First-principles data

| compound | case | method | remark | result |
|---|---|---|---|---|
| clean (101) face of TiO₂ in the anatase structure | surface Ti atom (bonded to 5 O, and to Cl of the adsorbate; 0.8 Å below the adsorbate-free surface's top heavy atom; one of 2 alike) beside reacted SiCl4 (split into Cl3Si (on O and Ti) and Cl (on Ti)), 0.86 nm⁻² coverage | HSE06 ΔSCF on r²SCAN+rVV10 geometries | its lab check passed, but had no case like this; its calibration, in a metal, may not carry over; other products may be lower; less sure for a transition metal in a compound | core-level Ti 2p3/2 binding energy (from the vacuum level of the adsorbate-free surface, calibrated to one measured line) 463.46 eV |
| bare TiN(100) | surface Ti atom (bonded to H and 5 N; 0.1 Å above the adsorbate-free surface's top heavy atom; one of 2 alike) beside the adsorbed product of the step B2H6 → H* + B2H5* (B2H6 dissociates at its B-H bond), coverage 0.86 per nm² | RPBE ΔSCF on r²SCAN+rVV10 geometries | its lab check passed, but had no case like this; its calibration, in a metal, may not carry over; the product may have lower forms | core-level Ti 2p3/2 binding energy (from the Fermi level, calibrated to one measured line) 454.94 eV |